* C2/m As2Te3(201) on R-3m RbErO2(10-14): r2SCAN+rVV10 work of separation 0.332 J/m², shortest distance across 2.26 Å, interface dipole 1.38 eV
* P42/mnm MnF2(100) on P2/c InNbO4(010): r2SCAN+rVV10 work of separation 0.891 J/m², shortest distance across 2.07 Å, interface dipole 0.958 eV
* Pm-3m NiAl(110) on Im-3m Fe(110): r2SCAN+rVV10 work of separation 4.65 J/m², shortest distance across 2.51 Å, contact potential -0.134 eV
* SiO2(001) (P4_12_12)/ScTaO4(010) stack: r2SCAN+rVV10 work of separation 2.73 J/m², shortest distance across 1.67 Å, interface dipole 2.18 eV
* Fd-3m Fe3O4(100) on I-42d MgGeAs2(001): r2SCAN+rVV10 (remark: this method failed a lab check: work of separation) work of separation 1.34 J/m²
* SrTiO3(110)/SiC(110) (F-43m) stack: r2SCAN+rVV10 work of separation 3.02 J/m², shortest distance across 1.67 Å, interface dipole -1.38 eV
* Nb(110) on V2C(110) (ζ-Fe2N structure): r2SCAN+rVV10 work of separation 4.62 J/m², work of adhesion (at most twice the metal's surface energy) 4.62 J/m², contact angle 30.2 degrees, spacing 1.59 Å
* Fm-3m CoSi2(110) on P-31m Ta2N(10-10): r2SCAN+rVV10 work of separation 3.60 J/m², shortest distance across 2.04 Å, contact potential 0.830 eV